[r2SCAN+rVV10] BiCdSrK₂Sb (space group Pmc2₁): average partial charge on potassium by Bader partitioning = 0.72 e, average partial charge on strontium by Bader partitioning = 1.39 e, average partial charge on cadmium by Bader partitioning = 0.10 e, average partial charge on bismuth by Bader partitioning = -1.50 e, average partial charge on antimony by Bader partitioning = -1.43 e
[r2SCAN+rVV10] AsP3 (space group Cm): average partial charge on arsenic by Bader partitioning = 0.22 e, average partial charge on phosphorus by Bader partitioning = -0.07 e
[r²SCAN] PbSr₂Si₃O₉ (space group P1̄): average partial charge on strontium by Bader partitioning = 1.67 e, average partial charge on lead by Bader partitioning = 1.43 e, average partial charge on silicon by Bader partitioning = 3.31 e, average partial charge on oxygen by Bader partitioning = -1.63 e
[r²SCAN] Mg2Ag3Zn2 (space group C2/m): average partial charge on magnesium by Bader partitioning = 1.56 e, average partial charge on silver by Bader partitioning = -0.93 e, average partial charge on zinc by Bader partitioning = -0.17 e
[r2SCAN+U] MgFeAlO4 (space group P4122): average partial charge on magnesium by Bader partitioning = 1.75 e, average partial charge on iron by Bader partitioning = 1.92 e, average partial charge on aluminum by Bader partitioning = 2.56 e, average partial charge on oxygen by Bader partitioning = -1.56 e
[r²SCAN] ZrSbSe (space group Immm): average partial charge on zirconium by Bader partitioning = 1.75 e, average partial charge on antimony by Bader partitioning = -0.68 e, average partial charge on selenium by Bader partitioning = -1.07 e
[r²SCAN] intermetallic Mg₃CuIn (space group C2/m): average partial charge on magnesium by Bader partitioning = 1.41 e, average partial charge on copper by Bader partitioning = -2.19 e, average partial charge on indium by Bader partitioning = -2.05 e
[r²SCAN] Li₇RbSi₂O₈ (space group C2/m): average partial charge on rubidium by Bader partitioning = 0.84 e, average partial charge on lithium by Bader partitioning = 0.89 e, average partial charge on silicon by Bader partitioning = 3.29 e, average partial charge on oxygen by Bader partitioning = -1.71 e
[r2SCAN+rVV10] Na₄Ag₃Br₈ (sodium silver bromide) (space group C2/m): average partial charge on sodium by Bader partitioning = 0.86 e, average partial charge on silver by Bader partitioning = 0.59 e, average partial charge on bromine by Bader partitioning = -0.65 e
[r²SCAN] CaGaSi (calcium gallium silicide) (space group P6̄m2): average partial charge on calcium by Bader partitioning = 1.37 e, average partial charge on gallium by Bader partitioning = -0.52 e, average partial charge on silicon by Bader partitioning = -0.86 e
[r2SCAN+rVV10] LiSbOS (space group Pca2₁): average partial charge on lithium by Bader partitioning = 0.90 e, average partial charge on antimony by Bader partitioning = 1.48 e, average partial charge on oxygen by Bader partitioning = -1.40 e, average partial charge on sulfur by Bader partitioning = -0.98 e
[r²SCAN] Pa₆C₅H (space group C2/m): average partial charge on protactinium by Bader partitioning = 1.72 e, average partial charge on carbon by Bader partitioning = -1.93 e, average partial charge on hydrogen by Bader partitioning = -0.67 e
[r²SCAN] SnSc₃CN (space group P3̄m1): average partial charge on scandium by Bader partitioning = 1.68 e, average partial charge on tin by Bader partitioning = -0.99 e, average partial charge on carbon by Bader partitioning = -2.09 e, average partial charge on nitrogen by Bader partitioning = -1.97 e
[r²SCAN] intermetallic YbZn₂ (space group Imma): average partial charge on ytterbium by Bader partitioning = 1.33 e, average partial charge on zinc by Bader partitioning = -0.66 e
[r²SCAN] intermetallic Y₂Pd₃AuGa₄ (space group P4̄m2): average partial charge on yttrium by Bader partitioning = 1.80 e, average partial charge on palladium by Bader partitioning = -1.08 e, average partial charge on gold by Bader partitioning = -0.99 e, average partial charge on gallium by Bader partitioning = 0.16 e
[r²SCAN] intermetallic YMg₄Rh₅ (space group P4/mmm): average partial charge on yttrium by Bader partitioning = 1.53 e, average partial charge on magnesium by Bader partitioning = 1.58 e, average partial charge on rhodium by Bader partitioning = -1.57 e
[r²SCAN] intermetallic Ca₅Au₂Ga (space group I4/mcm): average partial charge on calcium by Bader partitioning = 1.30 e, average partial charge on gold by Bader partitioning = -1.86 e, average partial charge on gallium by Bader partitioning = -2.75 e
[r²SCAN] CaWO₄ (calcium tungsten oxide) (space group Cmc2₁): average partial charge on calcium by Bader partitioning = 1.65 e, average partial charge on tungsten by Bader partitioning = 3.17 e, average partial charge on oxygen by Bader partitioning = -1.21 e
[r²SCAN] La₅Y₁₁O₂₄ (lanthanum yttrium oxide) (space group P1): average partial charge on lanthanum by Bader partitioning = 2.09 e, average partial charge on yttrium by Bader partitioning = 2.21 e, average partial charge on oxygen by Bader partitioning = -1.45 e
[r2SCAN+U] Sr₄Mn₃O₁₀ (strontium manganese oxide) (space group I4/mmm): average partial charge on strontium by Bader partitioning = 1.61 e, average partial charge on manganese by Bader partitioning = 2.01 e, average partial charge on oxygen by Bader partitioning = -1.25 e
[r²SCAN] Mg₂Rh₄Pt₂B (magnesium rhodium platinum boride) (space group I4/mmm): average partial charge on magnesium by Bader partitioning = 1.64 e, average partial charge on rhodium by Bader partitioning = -0.44 e, average partial charge on platinum by Bader partitioning = -0.90 e, average partial charge on boron by Bader partitioning = 0.31 e
[r²SCAN] intermetallic BaPtZnSn₂ (space group P4/nmm): average partial charge on barium by Bader partitioning = 1.27 e, average partial charge on platinum by Bader partitioning = -1.35 e, average partial charge on zinc by Bader partitioning = -0.09 e, average partial charge on tin by Bader partitioning = 0.08 e
[r²SCAN] Mg4Au5Sn (space group P4/mmm): average partial charge on magnesium by Bader partitioning = 1.63 e, average partial charge on gold by Bader partitioning = -1.40 e, average partial charge on tin by Bader partitioning = 0.48 e
[r²SCAN] Pt2PdIn (space group I-4m2): average partial charge on platinum by Bader partitioning = -0.44 e, average partial charge on palladium by Bader partitioning = -0.13 e, average partial charge on indium by Bader partitioning = 1.01 e